First-principles data

Compound  System  Method  Q_Bader(B), q = -1 [e]  Q_Bader(B), q = -2 [e]
cubic AlP  boron on the phosphorus site (B_{P})  r²SCAN  -2.66  -3.07